formula	symmetry	case	method	result	measured
Li7AsF4	I4/mmm	-	r2SCAN	formation energy -2.3 eV/atom	-
Ba5Bi3	No. 193	NM calculation	r2SCAN	density 5.99 g/cm³; cohesive energy 3.25 eV/atom; states at Fermi level 0.43 per eV per atom	Ba5Bi3 (Mn5Si3 type, P63/mcm): density 6.31 g/cm³ (X-ray diffraction)